First-principles data

- clean TiN (100) facet, H2O adsorbed on a full inhibitor layer of butanal (bound by butanal → C4H7O* + ½ H2; 5.6 per nm²), 1.78 nm² cell, gas at 10 Pa: transition-state theory on r²SCAN+rVV10 (remark: this method missed its lab check on layers' densities and losses; includes a rearrangement of the surface) log10 of the equilibrium fractional coverage by the intact molecule at 250 °C, ignoring reactions -2.6
- aminated monoclinic HfO2(001) with 3.8 × 10¹⁴ cm⁻² bridging NH2 and 3.8 × 10¹⁴ cm⁻² bridging OH, reaction O-H* + HfCl4 → O-HfCl3* + HCl at a full inhibitor layer of aniline (bound by aniline + NH2* → C6H6N* + NH3; 3.8 per nm²), less one molecule per cell,, 1.06 nm² cell, gas at 10 Pa: transition-state theory on optB88-vdW//r²SCAN+rVV10 (remark: not checked against measurements; from a constrained structure, not a true saddle; the products lie above the transition state; the slab has a lower form; with estimated vibrations) Arrhenius parameter Ea for the rate constant from the adsorbed state at 250 °C 0.91 eV, log k (base 10, k in s⁻¹) for the surface reaction from the adsorbed state at 250 °C 4.8, lg of the reactive collision probability at the surface at 250 °C 0.0
- bare Ru(0001), reaction [C4H6O2]H* + RuO4 → [C4H6O2]ORuO2(OH)* at a full inhibitor layer of butanoic acid (bound by nPrCOOH → C4H7O2* + ½ H2; 6.3 per nm²), 1.57 nm² cell: r²SCAN+rVV10 (remark: not checked against measurements) energy change of reaction from isolated reactants to adsorbed products -1.62 eV
- alpha-cristobalite SiO2(101) with 4.9 surface hydroxyls per nm² present as single silanols, Mo(CO)6 adsorbed, 1.63 nm² cell: ωB97M-V//r²SCAN+rVV10 (remark: not checked against measurements) molecular ΔE_ads (negative for binding) -0.57 eV
- bare W(110), tricarbonyl(cycloheptatriene)molybdenum adsorbed on a full inhibitor layer of ethanol (bound by EtOH → C2H5O* + ½ H2; 6.7 per nm²), 1.48 nm² cell: r²SCAN+rVV10 nearest molecule-to-inhibitor H-H distance 2.18 Å, elevation of the precursor's Mo above the highest non-hydrogen atom of the undisturbed layer 3.1 Å, q_Bader of the adsorbed molecule -0.13 e